First-principles data

Crystal  System  Functional  Remark  ΔE relative to the polar Pca2_1 film [meV per formula unit]
P42/nmc tetragonal HfO2, Y on 6.25% of cation sites, compensating O vacancies on 1.56% of O sites  εxx = εyy = +2% referred to the polar phase's (001) plane, this phase's own lowest-energy orientation, one SQS realization, Hf30Y2O63  r2SCAN+rVV10  this method missed its lab check; the tetragonal cell is distorted, and is tetragonal only on average  20.9
polar Pca2₁ ZrO2 containing Er on 6.25% of cation sites together with compensating O-site vacancies on 1.56% of O sites  εxx = εyy = +2% referred to the polar phase's (001) plane, this phase's own lowest-energy orientation, one SQS realization, Zr30Er2O63  PBEsol  not checked against measurements  -12.9
o-ZrO2 (Pca2₁, polar) with 3.12% of O sites vacant and uncompensated  in its most stable orientation for a coherent match to the (111) plane of the polar polymorph under -2% biaxial strain, Zr32O62 supercell  PBEsol  not checked against measurements  0.0
polar orthorhombic (Pca21) HfO2 with Ba on 6.25% of the cation sites and compensating vacancies on 3.12% of the O sites  clamped to the polar phase's (111) plane at +2% biaxial strain, in its own lowest orientation, one quasi-random Hf30Ba2O62 cell  r2SCAN  not checked against measurements  0.0
polar orthorhombic (Pca21) Hf0.5Zr0.5O2  clamped to the polar phase's (011) plane at -2% biaxial strain, in its own lowest orientation, one quasi-random Hf16Zr16O64 cell  LDA  not checked against measurements  0.0
monoclinic (P21/c) Hf0.5Zr0.5O2 with Sr on 3.12% of the cation sites and compensating vacancies on 1.56% of the O sites  clamped to the polar phase's (111) plane at +2% biaxial strain, in its own lowest orientation, one quasi-random Zr16Hf15SrO63 cell  HSE06 on r2SCAN+rVV10 geometries  not checked against measurements  -2.2
m-phase HfO2 (P21/c) with a tin content of 6.25% of all cations  εxx = εyy = 0% referred to the polar phase's (111) plane, this phase's own lowest-energy orientation, one SQS realization, Hf30Sn2O64  LDA  not checked against measurements; the monoclinic phase is strongly distorted  45.3
polar Pca2₁ ZrO2 containing La on 6.25% of cation sites together with compensating O-site vacancies on 1.56% of O sites  εxx = εyy = +2% referred to the polar phase's (111) plane, this phase's own lowest-energy orientation, one SQS realization, Zr30La2O63  r2SCAN  not checked against measurements  0.0
vacancy-compensated Ba-doped Hf0.5Zr0.5O2 in the antipolar Pbca structure, 3.12% Ba on cation sites, 1.56% V_O on O sites  εxx = εyy = 0% referred to the polar phase's (111) plane, this phase's own lowest-energy orientation, one SQS realization, Zr16Hf15BaO63  HSE06 on r2SCAN+rVV10 geometries  not checked against measurements  -12.8
tetragonal (P42/nmc) Hf0.5Zr0.5O2 with Ti on 12.5% of the cation sites  clamped to the polar phase's (111) plane at -2% biaxial strain, in its own lowest orientation, one quasi-random Hf14Zr14Ti4O64 cell  HSE06 on r2SCAN+rVV10 geometries  the same calculation in r2SCAN+rVV10 missed its lab check; the tetragonal cell is distorted, and is tetragonal only on average  -14.9
P21/c monoclinic phase of HfO2 with Lu dopants at 6.25% of cation sites and charge-neutralizing O vacancies at 1.56% of sites  εxx = εyy = +2% referred to the polar phase's (111) plane, this phase's own lowest-energy orientation, one SQS realization, Hf30Lu2O63  PBEsol  not checked against measurements  -16.2
P42/nmc tetragonal HfO2, Y on 12.5% of cation sites, compensating O vacancies on 3.12% of O sites  εxx = εyy = -2% referred to the polar phase's (111) plane, this phase's own lowest-energy orientation, one SQS realization, Hf28Y4O62  LDA  the same calculation in r2SCAN+rVV10 missed its lab check; the tetragonal cell is distorted, and is tetragonal only on average  -32.5
Pca2₁ ZrO2:N (3.12% anion-site substitution, 1.56% of O sites vacant for charge compensation)  in its most stable orientation for a coherent match to the (111) plane of the polar polymorph under +2% biaxial strain, Zr32O61N2 supercell  HSE06 on r2SCAN+rVV10 geometries  not checked against measurements  0.0
P42/nmc tetragonal ZrO2, Gd on 12.5% of cation sites, compensating O vacancies on 3.12% of O sites  εxx = εyy = 0% referred to the polar phase's (001) plane, this phase's own lowest-energy orientation, one SQS realization, Zr28Gd4O62  r2SCAN+rVV10  this method missed its lab check; a more distorted form of the stress-free polar phase is lower; the tetragonal cell is distorted, and is tetragonal only on average  -28.6
polar orthorhombic (Pca21) ZrO2 with uncompensated vacancies on 1.56% of the O sites  clamped to the polar phase's (001) plane at +2% biaxial strain, in its own lowest orientation, Zr32O63 cell  r2SCAN+rVV10  not checked against measurements  -8.8
Y,Nb co-doped antipolar orthorhombic Pbca HfO2 with 6.25% Y and 6.25% Nb on the cation sites  εxx = εyy = -2% referred to the polar phase's (001) plane, this phase's own lowest-energy orientation, one SQS realization, Hf28Y2Nb2O64  r2SCAN+rVV10  not checked against measurements  -47.8